crystal, symmetry, functional, result
CaZrCo4P4, P4/mmm, DFT-r2SCAN, interband imaginary permittivity ε″ at 3 eV 12; interband imaginary permittivity ε″ at 5 eV 9.7
Sc2Rh5ZnSi2, P4/mbm, DFT-r2SCAN, interband imaginary permittivity ε″ at 3 eV 13; interband imaginary permittivity ε″ at 5 eV 8.6
Ga₂Au₂AgSr, "P-3m1, #164", DFT-r2SCAN, interband imaginary permittivity ε″ at 0.5 eV 18; interband imaginary permittivity ε″ at 0.75 eV 15; interband imaginary permittivity ε″ at 1 eV 17; interband imaginary permittivity ε″ at 1.25 eV 22; interband imaginary permittivity ε″ at 1.5 eV 16; interband imaginary permittivity ε″ at 2 eV 14
ScPd2Sb, I4/mmm, DFT-r2SCAN, interband imaginary permittivity ε″ at 0.5 eV 25; interband imaginary permittivity ε″ at 0.75 eV 26; interband imaginary permittivity ε″ at 1 eV 25; interband imaginary permittivity ε″ at 1.25 eV 25; interband imaginary permittivity ε″ at 1.5 eV 32; interband imaginary permittivity ε″ at 2 eV 24
GaMn₂V₂, "I4mm, #107", DFT-r2SCAN, interband imaginary permittivity ε″ at 3 eV 19; interband imaginary permittivity ε″ at 5 eV 9.2
Al₃CuPt₂Zr₃, "P-62m, #189", DFT-r2SCAN, interband imaginary permittivity ε″ at 3 eV 12; interband imaginary permittivity ε″ at 5 eV 11
Al₂Ir₂Y, "I4/mmm, #139", DFT-r2SCAN, interband imaginary permittivity ε″ at 0.5 eV 45; interband imaginary permittivity ε″ at 0.75 eV 34; interband imaginary permittivity ε″ at 1 eV 32; interband imaginary permittivity ε″ at 1.25 eV 28; interband imaginary permittivity ε″ at 1.5 eV 24; interband imaginary permittivity ε″ at 2 eV 19
half-Heusler NiMgSb, -, DFT-r2SCAN, interband imaginary permittivity ε″ at 3 eV 10; interband imaginary permittivity ε″ at 5 eV 8.7
PtPdBaSb₂, "I4/mmm, #139", r2SCAN+rVV10, interband imaginary permittivity ε″ at 0.5 eV 36; interband imaginary permittivity ε″ at 0.75 eV 25; interband imaginary permittivity ε″ at 1 eV 20; interband imaginary permittivity ε″ at 1.25 eV 16; interband imaginary permittivity ε″ at 1.5 eV 17; interband imaginary permittivity ε″ at 2 eV 13
NbP2, C2/m, DFT-r2SCAN, interband imaginary permittivity ε″ at 3 eV 17; interband imaginary permittivity ε″ at 5 eV 19
Ga₃PtBa, "I4mm, #107", DFT-r2SCAN, interband imaginary permittivity ε″ at 3 eV 8.0; interband imaginary permittivity ε″ at 5 eV 5.3
Ba₃Ge₂Bi₃, "C2/m, #12", r2SCAN+rVV10, interband imaginary permittivity ε″ at 0.5 eV 52; interband imaginary permittivity ε″ at 0.75 eV 24; interband imaginary permittivity ε″ at 1 eV 18; interband imaginary permittivity ε″ at 1.25 eV 17; interband imaginary permittivity ε″ at 1.5 eV 14; interband imaginary permittivity ε″ at 2 eV 13
ScPdSrSe₃, "Cmcm, #63", DFT-r2SCAN, interband imaginary permittivity ε″ at 0.5 eV 11; interband imaginary permittivity ε″ at 0.75 eV 9.1; interband imaginary permittivity ε″ at 1 eV 6.0; interband imaginary permittivity ε″ at 1.25 eV 1.9; interband imaginary permittivity ε″ at 1.5 eV 2.2; interband imaginary permittivity ε″ at 2 eV 4.4
Ga₅CuMg, "P4/mmm, #123", DFT-r2SCAN, interband imaginary permittivity ε″ at 0.5 eV 133; interband imaginary permittivity ε″ at 0.75 eV 84; interband imaginary permittivity ε″ at 1 eV 51; interband imaginary permittivity ε″ at 1.25 eV 39; interband imaginary permittivity ε″ at 1.5 eV 33; interband imaginary permittivity ε″ at 2 eV 26
ZnMgCa, "Pbcm, #57", DFT-r2SCAN, interband imaginary permittivity ε″ at 3 eV 3.9; interband imaginary permittivity ε″ at 5 eV 3.1
β′-ZnAg, -, DFT-r2SCAN, interband imaginary permittivity ε″ at 0.5 eV 2.4; interband imaginary permittivity ε″ at 0.75 eV 0.60; interband imaginary permittivity ε″ at 1 eV 0.28; interband imaginary permittivity ε″ at 1.25 eV 0.14; interband imaginary permittivity ε″ at 1.5 eV 0.09; interband imaginary permittivity ε″ at 2 eV 1.9
SnSc₄C₂Te, "P-6m2, #187", DFT-r2SCAN, interband imaginary permittivity ε″ at 0.5 eV 4.2; interband imaginary permittivity ε″ at 0.75 eV 10; interband imaginary permittivity ε″ at 1 eV 21; interband imaginary permittivity ε″ at 1.25 eV 25; interband imaginary permittivity ε″ at 1.5 eV 15; interband imaginary permittivity ε″ at 2 eV 14
Mg8Pt2Sn, C2/m, DFT-r2SCAN, interband imaginary permittivity ε″ at 3 eV 9.2; interband imaginary permittivity ε″ at 5 eV 3.8
Zn₅Cu₂Sc, "Immm, #71", DFT-r2SCAN, interband imaginary permittivity ε″ at 0.5 eV 54; interband imaginary permittivity ε″ at 0.75 eV 43; interband imaginary permittivity ε″ at 1 eV 37; interband imaginary permittivity ε″ at 1.25 eV 32; interband imaginary permittivity ε″ at 1.5 eV 23; interband imaginary permittivity ε″ at 2 eV 20
PtMo₄Ta₅, "P4/mmm, #123", DFT-r2SCAN, interband imaginary permittivity ε″ at 3 eV 18; interband imaginary permittivity ε″ at 5 eV 17
SrCaAu2, P4/mmm, DFT-r2SCAN, interband imaginary permittivity ε″ at 3 eV 9.7; interband imaginary permittivity ε″ at 5 eV 5.1
Cu₂Pt₅W, "I4/mmm, #139", DFT-r2SCAN, interband imaginary permittivity ε″ at 3 eV 23; interband imaginary permittivity ε″ at 5 eV 6.3
Zr₂Se₃, "C2/c, #15", DFT-r2SCAN, interband imaginary permittivity ε″ at 3 eV 6.3; interband imaginary permittivity ε″ at 5 eV 8.3
BiPd₄Ca, "F-43m, #216", DFT-r2SCAN, interband imaginary permittivity ε″ at 0.5 eV 122; interband imaginary permittivity ε″ at 0.75 eV 48; interband imaginary permittivity ε″ at 1 eV 26; interband imaginary permittivity ε″ at 1.25 eV 22; interband imaginary permittivity ε″ at 1.5 eV 21; interband imaginary permittivity ε″ at 2 eV 25
YCo3Si7, R-3c, DFT-r2SCAN, interband imaginary permittivity ε″ at 0.5 eV 11; interband imaginary permittivity ε″ at 0.75 eV 15; interband imaginary permittivity ε″ at 1 eV 23; interband imaginary permittivity ε″ at 1.25 eV 24; interband imaginary permittivity ε″ at 1.5 eV 19; interband imaginary permittivity ε″ at 2 eV 24
Fe₂Lu, "P6₃/mmc, #194", DFT-r2SCAN, interband imaginary permittivity ε″ at 0.5 eV 56; interband imaginary permittivity ε″ at 0.75 eV 51; interband imaginary permittivity ε″ at 1 eV 40; interband imaginary permittivity ε″ at 1.25 eV 24; interband imaginary permittivity ε″ at 1.5 eV 23; interband imaginary permittivity ε″ at 2 eV 22
Zn₅Pt₂Ba₅, "C2/m, #12", DFT-r2SCAN, interband imaginary permittivity ε″ at 3 eV 6.7; interband imaginary permittivity ε″ at 5 eV 2.9
Mo₃V₅, "P4/mmm, #123", DFT-r2SCAN, interband imaginary permittivity ε″ at 3 eV 21; interband imaginary permittivity ε″ at 5 eV 14
InSnF6, Fm-3m, DFT-r2SCAN, interband imaginary permittivity ε″ at 0.5 eV 0.00; interband imaginary permittivity ε″ at 0.75 eV 0.00; interband imaginary permittivity ε″ at 1 eV 0.00; interband imaginary permittivity ε″ at 1.25 eV 0.00; interband imaginary permittivity ε″ at 1.5 eV 0.65; interband imaginary permittivity ε″ at 2 eV 1.5
Y2MgSn2, P4/mbm, DFT-r2SCAN, interband imaginary permittivity ε″ at 3 eV 16; interband imaginary permittivity ε″ at 5 eV 6.9
Zn₂Zr₂Y, "Cmcm, #63", DFT-r2SCAN, interband imaginary permittivity ε″ at 3 eV 15; interband imaginary permittivity ε″ at 5 eV 6.5
Bi₂Ni₂Ba, "C2/m, #12", DFT-r2SCAN, interband imaginary permittivity ε″ at 3 eV 9.4; interband imaginary permittivity ε″ at 5 eV 8.8